At the PBEsol level, the (100) surface of Na2CdSnS4 (space group I-4) (16.1 Å film) shows an ionisation energy of 6.01 eV.
According to PBEsol, the (11$\bar{2}$0) surface plane of Cr$_2$GaN (space group #160) (4.2 Å film) has a DOS near E$_F$ (about ±0.2 eV) of 0.784 states/eV per atom and a spin polarisation of the electronic states near the Fermi level of 31.95 %.
At the HISS level, a (110) film of CdZnS$_2$ (about 10 Å thick ({21-30} on the underlying hexagonal axes), with O for the outermost S) shows an EA of 3.60 eV.
At the HISS level, Cl substituting for F (site 1 of 3) in ZnInF$_5$ (space group #15) (1 in 20) shows a theoretical widest band gap in the vicinity of the Fermi level of 6.159 eV and a theoretical energy of the lowest unoccupied state relative to the highest occupied state of 6.159 eV.
According to PBEsol, VCu8 (space group I4/mmm) (remark: not the ground state) has a DOS near E$_F$ (about ±0.4 eV) of 0.695 states/eV per atom, a spin polarisation of the electronic states near the Fermi level of 25.71 % and a highest spin magnetic moment among all atomic sites of 1.678 μ_B.
According to HSE06, the (010) surface plane of Ru$_3$Co$_2$Ni$_2$ (space group #8) (3.9 Å film) (remark: doubtful: the run may have ended in a false, metastable or unconverged electronic or spin state) has a net spin moment of 1.42 μ_B/atom.
According to HSE12, Rb2NiAs2 (space group C2/c) has a theoretical widest band gap in the vicinity of the Fermi level of 1.921 eV and a theoretical energy of the lowest unoccupied state relative to the highest occupied state of 1.921 eV.
According to DD-PBE0, a neutral vacancy on the Pb sublattice (site 3 of 3) in Pb$_6$CdTe$_7$ (space group #139) (28-atom cell) has a theoretical energy of the lowest unoccupied state relative to the highest occupied state of 0.000 eV.
According to PBEsol+DMFT, BaSrLa$_2$Co$_4$O$_{10}$ (space group #139) has a theoretical bandgap of 0.00 eV.
At the r2SCAN level, Hg substituting for In (2-fold site) in IrIn$_3$ (space group #136) (1 in 24) shows a DOS near E$_F$ (about ±0.4 eV) of 0.307 states/eV per atom.
According to vdW-DF3-opt1, the (110) surface of InGeI3 (space group Cmcm) (12.4 Å film) has an ionisation energy of 5.79 eV.
According to optB88-vdW, the (100) surface plane of CaAg$_2$SnS$_4$ (space group #121) (9.2 Å film) (remark: doubtful: it includes the strain energy of another functional's geometry) has a surface energy γ of 0.79 J m⁻².
At the MACE-MPA-0 (machine-learned potential) level, Nb$_8$ReWMo$_2$ (space group #12) shows a volume of 17.2 Å³/atom.
According to HSE06, Si substituting for Al (next to 6 Al, 2 Ir and 5 Pd) in IrPd$_3$Al$_4$ (space group #146) (1 in 16) has a DOS near E$_F$ (about ±0.4 eV) of 0.294 states/eV per atom.
At the HSE06 level, a sheet of Pd$_5$BiSe$_2$ shows a WF of 5.06 eV.
According to HSE12s, Mg$_3$RhPt$_2$In$_3$ (space group #157) has a DOS near E$_F$ (about ±0.4 eV) of 0.359 states/eV per atom.